r²SCAN gives Ni3AgSn2Sb (space group #8) a lattice constant a of 12.09 Å, a lattice constant b of 4.124 Å, a lattice constant c of 5.053 Å, a density of 8.843 g/cm³, a mean distance to the nearest neighbour of 2.537 Å and a β of the conventional cell of 106.4 °.
GGA-PBEsol predicts that V6NO (space group R-3) has a lattice constant a of 4.765 Å, a lattice constant c of 13.54 Å, a density of 6.283 g/cm³ and a mean distance to the nearest neighbour of 1.950 Å.
GGA-PBEsol gives Cs2GeBr4 (space group I4/mmm) a lattice constant a of 5.481 Å, a lattice constant c of 17.67 Å, a density of 4.117 g/cm³ and a mean distance to the nearest neighbour of 2.988 Å.
r²SCAN gives ScNi2Pt2Au (space group #44) ((001) in-plane biaxial strain of +0.8%) a lattice constant a of 4.903 Å, a lattice constant b of 5.334 Å, a lattice constant c of 6.908 Å, a density of 13.78 g/cm³, a mean distance to the nearest neighbour of 2.592 Å and a shortest distance from Sc to its first shell of neighbours of 2.876 Å.